| compound | system | functional | remark | result |
|---|---|---|---|---|
| Al2O3 glass | reaction Al-O + HCl → Al-Cl + H-O of one molecule with one Al-O bond, after reaction at a single typical 1.77 Å bond, target Al originally 5-fold coordinated by O, leaving O 3-fold by Al at 130° and 134° to the bond | r²SCAN+rVV10 | a learned potential made the glass; other bonds change too; the molecule falls apart with no barrier; the attacked bond doesn't fully break | Bader atomic charge Q of the attacked aluminum centre 2.50 e; leaving O Bader charge -1.51 e; atoms-in-molecules (AIM) net charge of the molecule's chlorine -0.86 e; Bader charge on the transferred H atom 0.65 e |
| AlN glass | reaction Al-N + H2O → Al-OH + H-N of one molecule with one Al-N bond, at one 2.04 Å bond picked for a low transition state, with the attacked Al bonded to 4 N, and the leaving N to 4 Al at angles of 87°, 114° and 116° to the bond, before the molecule comes | r²SCAN+rVV10 | a learned potential made the glass | Bader atomic charge Q of the attacked aluminum centre 2.39 e; leaving N Bader charge -2.38 e |
| HfAl2O5 glass | reaction Al-O + HF → Al-F + H-O of one molecule with one Al-O bond, at one 1.8 Å bond picked for a low transition state, with the attacked Al bonded to 4 O, and the leaving O to 3 Al at angles of 120° and 131° to the bond, before the molecule comes | r²SCAN+rVV10 | a learned potential made the glass | Bader atomic charge Q of the attacked aluminum centre 2.50 e; leaving O Bader charge -1.67 e |